Computed values

2H-WSe2 (P63/mmc) with N on 6.25% of the Se sites (2.0×10²¹ cm⁻³), bulk layered crystal, periodic array of neutral dopants, at the undoped r2SCAN+rVV10 lattice, no spin-orbit coupling by r²SCAN on r²SCAN+rVV10 geometries (remark: not checked against measurements; its carriers are neither clearly free nor bound) -> energy of the conduction valley at 0.25 of the way from K to H relative to the band edge (undoped host) 0.255 eV, change on doping in the energy of the conduction valley at 0.25 of the way from K to H relative to the band edge -0.315 eV, depth of the valence valley at K below the valence band edge (undoped host) 0.224 eV